Simulation summary

According to GGA-PBEsol, Co2ZrEr (space group P4/mmm) (remark: doubtful) has a shortest distance between cobalt and a neighbouring atom of 2.673 Å.